Computed values

* α-quartz SiO2 (P3221), S on O's site next to interstitial F, charge 0, spin 1/2, about C1 symmetry, nucleus: O with 2 Si at 1.61 Å, 3.26 Å from the atom with the most spin: PBEsol on HSE06 geometries isotropic ¹⁷O hyperfine coupling a -3.20 MHz, axial ¹⁷O hyperfine coupling b (A∥ = a + 2b) -1.28 MHz, quadrupole coupling eQVzz/h of ¹⁷O -5.21 MHz, net spin on the atom (in its Voronoi cell) 0.009 electrons
* reaction Si3H8* + Cl* → SiH3SiH2SiH2* + HCl* on Si-terminated PtSi(011) (axes b < a < c) precovered with 6.3 Cl per nm², 1.58 nm² cell: harmonic transition-state theory on optB88-vdW//rev-vdW-DF2 (remark: the same calculation in rev-vdW-DF2 missed its lab check on clean surfaces' barriers; the layer rearranges into a higher form than its reference, and a lower one may exist) log10 of the forward rate constant in s⁻¹ (200 °C, per site at unit coverages) -7.2, log10 of the forward rate constant in s⁻¹ (300 °C, per site at unit coverages) -4.0, log10 of the forward rate constant in s⁻¹ (400 °C, per site at unit coverages) -1.7
* amorphous In-Ga-Zn oxide (In:Ga:Zn = 3:2:1), Ga atom (bonded to 4 O; 3.99 Å from the defect) at an O vacancy (charge +2; the missing O was bonded to 2 In, 1 Ga and 1 Zn; nearest metals Ga at 2.0 Å, In at 2.1 Å, Zn at 2.2 Å, In at 2.2 Å and In at 3.4 Å): LAK on r2SCAN geometries (remark: such values missed their lab check; a learned potential made the glass) quadrupole coupling C_Q of ⁷¹Ga 9.9 MHz
* Au/ZrN(100) (single adatom, bare surface): RPBE (remark: the same calculation in r2SCAN+rVV10 missed its lab check on barriers; the program warned about an electronic state) hopping diffusion barrier in the easiest direction 0.042 eV
* Pb-doped GaN (P63mc, 2.78% of Ga sites substituted, 1.2×10²¹ cm⁻³), periodic array of neutral dopants, at the undoped r2SCAN lattice, no spin-orbit coupling: TASK on r2SCAN geometries (remark: not checked against measurements) shift of the valence band edge on doping (aligned at the host's cores) 0.015 eV, spectral weight kept by the valence band edge 91 %, share of the valence band edge on Pb 1.0 %, spin splitting of the valence band edge (minority minus majority) 0.068 eV
* cubic In₂O₃, defect pair of a substitutional nitrogen impurity at the oxygen site and a substitutional magnesium impurity at the indium site, charge +2, spin 1, on the In site with 6 O at a mean 2.19 Å, about C1 symmetry, nucleus: In with 5 O at 2.10 to 2.18 Å and 1 N at 2.51 Å, 2.51 Å from the atom with the most spin: PBEsol on HSE06 geometries (remark: the isotropic part lacks core polarization) isotropic ¹¹⁵In hyperfine coupling a 29.2 MHz, axial ¹¹⁵In hyperfine coupling b (A∥ = a + 2b) 7.19 MHz
* NH₂/H-terminated GaN(101̄0) (one NH₂ on each top-layer Ga, one H on each top-layer N), S atom (in SH; bonded to H, and to Ga of the surface; accepting 2 H bonds from N, donating an H bond to N) of the adsorbed product of the step NH2* + H2S → SH* + NH3, coverage 1.01 per nm²: PBEsol ΔSCF on r2SCAN+rVV10 geometries (remark: its lab check passed, but had no case like this; the product may have lower forms) core-level S 2p3/2 binding energy (from the vacuum level of the adsorbate-free surface, calibrated to one measured line) 166.12 eV
* Nb₂N (P3̄1m, #162), fluorine interstitial, most stable site, F taken from HF with release of H2: PBEsol on rescaled r2SCAN geometries (remark: not checked against measurements) solution energy (without zero-point energy) 2.40 eV, solution energy (with zero-point energy from r2SCAN) 2.37 eV
* zinc-blende Si₀.₅Ge₀.₅ (F4̄3m, #216), substitutional tungsten impurity at the silicon site, an ordered alloy, charge 0, spin 1, about Td symmetry, nucleus: Si with 4 Ge at 2.40 Å, 3.95 Å from the atom with the most spin, mean of 12 alike: PBEsol on HSE06 geometries net spin on the atom (in its Voronoi cell) 0.020 electrons
* the reaction Ir(hfac)(CO)2(g) + 15/2 H2O2(g) → Ir(s) + 7 CO2(g) + 5 H2O(g) + 6 HF(g), hfac: hexafluoroacetylacetonate: ωB97M-V with measured sublimation enthalpies (remark: this method missed its lab check) reaction enthalpy at 298 K -27.32 eV
* Ge(100)-(2×1), with one H on each dimer atom, etch step (*Ge)2(*GeH)Ge(OCH3) + HCl(g) → (*Ge)2GeCl(OCH3) + *GeH2 (HCl breaking the Ge-Ge dimer bond), 1.28 nm² cell: rev-vdW-DF2//r2SCAN+rVV10 (remark: r2SCAN+rVV10 missed its lab check on barriers; a proton is already shared or passed in the adsorbed state) activation barrier (from the adsorbed state) 1.41 eV
* GaAs, defect pair of a hydrogen interstitial and a gallium-on-arsenic antisite, charge 0, spin 1/2, about Cs symmetry, nucleus: Ga with 4 As at 2.45 to 2.46 Å, 6.08 Å from the atom with the most spin: HSE06 net spin on the atom (in its Voronoi cell) 0.022 electrons, net s spin on the atom (in its PAW sphere) 0.003 electrons, net p spin on the atom (in its PAW sphere) 0.016 electrons, net d spin on the atom (in its PAW sphere) 0.004 electrons
* melt-quenched amorphous InGaZnO₄ (quench rate 3 K/ps), Zn atom (neighbours O at 1.90, 1.94, 1.98 and 2.06 Å; nearest metal Ga at 2.74 Å; 2.34 Å from the defect) at interstitial H (charge +1; as a hydroxyl; nearest metals Zn at 2.3 Å, Zn at 2.4 Å, Zn at 2.5 Å, Ga at 2.6 Å and In at 2.9 Å): HSE06 on r2SCAN geometries (remark: such values missed their lab check; a learned potential made the glass; includes a lasting rearrangement of the glass) quadrupole coupling C_Q of ⁶⁷Zn 23.2 MHz, field-gradient asymmetry η 0.71
* amorphous In-Ga-Zn-O (In:Ga:Zn = 2:1:3), In atom (bonded to 6 O; 2.46 Å from the defect) at interstitial H (charge -1; as a hydroxyl; nearest metals In at 2.3 Å, In at 2.5 Å, Zn at 2.5 Å, Zn at 2.6 Å and Zn at 2.7 Å): HSE06 on r2SCAN geometries (remark: such values missed their lab check, which had only other elements; a learned potential made the glass; metals trap two of the electrons, and in HSE06 such forms are almost never as stable as charge +1) quadrupole coupling C_Q of ¹¹⁵In -229 MHz
* InP(110) (clean surface), surface P atom (bonded to 3 In, and to Si of the adsorbate; 0.4 Å below the adsorbate-free surface's top heavy atom) beside reacted SiH2Cl2 (split into ClH2Si (on P) and Cl (on In)), coverage 0.68 per nm²: PBEsol ΔSCF on r2SCAN+rVV10 geometries (remark: its lab check passed, but had no case like this; other products may be lower) core-level P 2p3/2 binding energy (from the vacuum level of the adsorbate-free surface, calibrated to one measured line) 134.06 eV, core-level P 2p3/2 binding-energy shift (relative to the substrate's own line) 0.55 eV
* wurtzite AlN (P63mc), Ca on Al's site next to Ti on Al's site, charge -1, spin 1/2, about Cs symmetry, nucleus: Ti with 4 N at 1.90 to 2.05 Å, part of the defect and with the most spin: HSE06 net spin on the atom (in its Voronoi cell) 0.873 electrons, net s spin on the atom (in its PAW sphere) 0.007 electrons, net p spin on the atom (in its PAW sphere) 0.006 electrons, net d spin on the atom (in its PAW sphere) 0.826 electrons